Simulation summary

HSE06 (relaxed in HSE06) predicts that O_i defect in amorphous In-Ga-Zn oxide, cation ratio In:Ga:Zn = 3:1:2 (local structure when q = 0: peroxide unit, one O bound to Zn/In/In at 2.16/2.21/2.40 Å, the other to In/In at 2.12/2.25 Å) (remark: a learned potential made the glass; not checked against measurements, and a related check on crystals missed; one site in one model; includes a lasting rearrangement of the glass) has a (−/0) thermodynamic transition level below the conduction band edge of 0.55 eV, a (2−/−) thermodynamic transition level below the conduction band edge of 1.25 eV, a (2−/0) thermodynamic transition level above the valence band edge of 1.29 eV, a (−/0) thermodynamic transition level above the valence band edge of 1.64 eV and a (2−/−) thermodynamic transition level above the valence band edge of 0.94 eV.